First-principles data

At the ωB97M-V/SMD//B3LYP-D4 with no outer waters level, the aqueous [Zn(C2H3O3)(H2O)4]⁺ ion (octahedral, singlet, ligand bound by 1 alcohol OH and 1 carboxyl O, protonated at coordinated alcohol O; ligand, in any protonation state: glycolate) shows a Zn–O(carboxyl) Wiberg bond index of 0.15, a Wiberg bond order from Zn to the ligand's alcohol OH of 0.10, a lowest Wiberg index between zinc and an aqua ligand of 0.10 and a largest Wiberg index between zinc and any aqua ligand of 0.12.

At the ωB97M-V/SMD//B3LYP-D4 with no outer waters level, aqueous [Zn(C2H4NO2)(OH)(H2O)3] (octahedral, singlet, ligand bound by 1 amine N and 1 carboxyl O; ligand, in any protonation state: glycinate) shows a Zn–O(carboxyl) Wiberg bond index of 0.12, a Wiberg bond index (WBI) for Zn–N(amine) of 0.14, a WBI(Zn–OH) of 0.22, a lowest Wiberg index between zinc and an aqua ligand of 0.07 and a largest Wiberg index between zinc and any aqua ligand of 0.08.

At the ωB97M-V/SMD//B3LYP-D4 with no outer waters level, aqueous [Zn(C6H4NO2)(H2O)4]⁺ (octahedral, singlet, ligand bound by 1 carboxyl O and 1 ring N; ligand, in any protonation state: picolinate) shows a Zn–O(carboxyl) Wiberg bond index of 0.12, a Zn–ligand Wiberg bond order (ring N donor) of 0.15, a lowest Wiberg index between zinc and an aqua ligand of 0.09 and a largest Wiberg index between zinc and any aqua ligand of 0.11.

At the ωB97M-V/SMD//B3LYP-D4 with no outer waters level, the aqueous [Zn(C2H4NO2)(H2O)4]⁺ ion (octahedral, singlet, ligand bound by 1 amine N and 1 carboxyl O; ligand, in any protonation state: glycinate) shows a Zn–O(carboxyl) Wiberg bond index of 0.13, a Wiberg bond index (WBI) for Zn–N(amine) of 0.16, a lowest Wiberg index between zinc and an aqua ligand of 0.09 and a largest Wiberg index between zinc and any aqua ligand of 0.11.

According to ωB97M-V/SMD//B3LYP-D4 with no outer waters, the water-solvated [Zn(C2H3O2)2(H2O)4] complex (octahedral, singlet, ligand bound by 2 carboxyl O; ligand, in any protonation state: acetate) has a Zn–O(carboxyl) Wiberg bond index of 0.14, a lowest Wiberg index between zinc and an aqua ligand of 0.09 and a largest Wiberg index between zinc and any aqua ligand of 0.11.